DFT (PBEsol) run on Hf3Pd4 (space group R-3) finished: density of electronic states g(E) within roughly 0.4 eV on either side of the Fermi level = 0.645 states/eV per atom
HISS run on Pd4Au5(110) (space group I4/mmm), 12.0-Å-thick slab finished: work function = 5.34 eV
hybrid DFT (HSE06) run on NiZrF6 (space group R-3), neutral nickel monovacancy (VNi), 32-atom host supercell (remark: doubtful: the run may have ended in a false, metastable or unconverged electronic or spin state) finished: computed largest Eg near the Fermi energy = 3.234 eV, total magnetization of the cell = 4 Bohr magnetons, largest local magnetic moment (spin contribution) = 1.329 Bohr magnetons
HISS run on Mn4FePtNi4, (110) surface slab, ~9 Å thick, indexed on the ordered crystal's axes, outermost Mn replaced by Co finished: work function = 3.95 eV
hybrid DFT (HSE06) run on Bi3Se3O (space group P63/m) (remark: doubtful) finished: density of electronic states g(E) within roughly 0.4 eV on either side of the Fermi level = 0.268 states/eV per atom
vdW-DF-cx run on YWN3 (space group C2/m) (remark: doubtful) finished: reciprocal of the direction-averaged inverse hole effective mass = 0.897 m_e
DFT (PBEsol) run on Ti2PBi (space group P63/mmc) finished: lowest optical-branch frequency at the BZ center (negative for an imaginary mode) = 71.08 cm-1
PBEsol+U run on MgPtO3 (space group R3c), indium substitutional on magnesium (InMg), 1 out of 8 (remark: doubtful) finished: total magnetization of the cell = 0.401 Bohr magnetons, largest local magnetic moment (spin contribution) = 0.032 Bohr magnetons
r2SCAN+D3(BJ) run on InGa5P6 (space group Pmm2), neutral phosphorus-on-gallium antisite (PGa) (site 3 of 3), 24-atom host supercell (remark: doubtful) finished: total magnetization of the cell = 0.157 Bohr magnetons, largest local magnetic moment (spin contribution) = 0.020 Bohr magnetons
DFT (PBEsol) run on HfTi2Zn3 (space group P4/mmm) (remark: without LO-TO splitting) finished: highest Γ-point phonon frequency = 247 cm-1
OFR2 run on RhPt3(100) (space group I4/mmm), 9.7-Å-thick slab (remark: doubtful: it includes the strain energy of another functional's geometry) finished: γ_surf = 2.26 J m-2
PET-MAD-S 1.6 (machine-learned potential) run on YAg7Al5 (space group C2), neutral silver-on-aluminum antisite (AgAl) (site 2 of 3), 26-site supercell, all Δμ = 0 relative to the elemental phases finished: defect formation enthalpy ΔHf = 0.34 eV
hybrid DFT (HSE06) run on Ta5Nb (space group R-3m) finished: mean atomic volume = 18.5 A^3/atom
hybrid DFT (HSE06) run on LaNiAu2(001) (space group Cmcm), 3.7-Å-thick slab finished: computed electronic band gap = 0.00 eV
DFT (PBEsol) run on ordered Hf0.75Zr0.25C (space group Pm-3m), neutral zirconium-on-hafnium antisite (ZrHf), 64-site supercell, all Δμ = 0 relative to the elemental phases finished: defect formation enthalpy ΔHf = 0.15 eV
r2SCAN+rVV10 run on TiFe2Al5 (space group I4/mmm) finished: density of electronic states g(E) within roughly 0.2 eV on either side of the Fermi level = 0.483 states/eV per atom, DOS spin polarization near EF = -47.25 %, largest local magnetic moment (spin contribution) = 2.475 Bohr magnetons
DFT (r2SCAN) run on MoSi2-type Cr2Al, germanium substitutional on aluminum (GeAl), 1 out of 9 finished: a-axis length = 2.930 Å, unit-cell parameter c = 8.596 Å, average distance from the dopant site to its 14 nearest neighbors = 2.712 Å, lattice volume change on a per-atom basis = -0.424 %
r2SCAN+rVV10 run on Ti4NiZn (space group P4/mmm), (110) surface, 8.4 Å film (remark: doubtful: the cells may be in different spin or electronic states, so their differences needn't come from the stated change) finished: magnetization M = 0.36 μ_B/atom
HSE12 run on La2ZnIn (space group P4/mmm), (110) surface, 5.3 Å film (remark: doubtful: the cells may differ in a second way, such as a distortion that only some of them made, so their differences needn't come from the stated change) finished: density of electronic states g(E) within roughly 0.2 eV on either side of the Fermi level = 0.906 states/eV per atom
DFT (PBEsol) run on Sr2Cu(101) (space group I4/mcm), 5.1-Å-thick slab finished: work function = 2.49 eV
vdW-DF-C09 run on SrAl2H2 (space group P-3m1), (11-20) surface, 11.3 Å film finished: density of electronic states g(E) within roughly 0.2 eV on either side of the Fermi level = 0.354 states/eV per atom
DFT (PBEsol) run on Ir2Rh3 (space group P-1), neutral Rh vacancy (site 1 of 3), 30-atom cell (remark: doubtful: it relaxed to a cell whose proportions differ from the given one's by over 8%) finished: density of electronic states g(E) within roughly 0.4 eV on either side of the Fermi level = 1.149 states/eV per atom
DFT (PBEsol) run on BaSrGa6Al2 (space group P4mm) (remark: doubtful) finished: density of electronic states g(E) within roughly 0.4 eV on either side of the Fermi level = 0.290 states/eV per atom
HSE12 run on ordered Mg0.5Cd0.5S0.5Se0.5(010) (space group Pm), 6.2-Å-thick slab finished: computed electronic band gap = 3.47 eV
DFT (r2SCAN) run on ordered LiSn0.5Ge0.5S2 (space group Cm), silicon substitutional on germanium (SiGe), 1 out of 4 finished: ΔE_sub = -1.08 eV
DFT-LDA run on RbScIn2Cl6 (space group R3), neutral scandium-on-indium antisite (ScIn) (site 2 of 2), 40-site supercell, all Δμ = 0 relative to the elemental phases (remark: doubtful: it includes the strain energy of another functional's geometry) finished: defect formation enthalpy ΔHf = -1.18 eV
PET-OMat-S (machine-learned potential) run on ordered Ta2.5Nb0.5Rh (space group P-4m2), tungsten substitutional on niobium (WNb), 1 out of 4 finished: ΔE_sub = 0.40 eV
HSE06+D3(BJ) run on ordered InTe0.5Se0.5 (space group P-6m2), arsenic substitutional on tellurium (AsTe), 12.5% As substitution finished: computed energy gap between occupied and unoccupied states = 0.000 eV
DFT (r2SCAN) run on Mo2C(10-10) (space group P-31m), 4.5-Å-thick slab finished: work function = 4.24 eV [measured: Mo2C (phase not stated): work function = 4.74 eV]
hybrid DFT (HSE06) run on TiSnS2Se2 (space group Cm), phosphorus substitutional on sulfur (PS) (site 3 of 3), 1 out of 12 (remark: doubtful: it includes the strain energy of another functional's geometry) finished: ΔE_sub = 1.67 eV
DFT (r2SCAN) run on Sr2Cu3O5 (space group Cmmm) finished: density of electronic states g(E) within roughly 0.4 eV on either side of the Fermi level = 0.253 states/eV per atom
TM run on TiTa2Mo6 (space group P-31m) finished: formation enthalpy = -0.11 eV atom⁻¹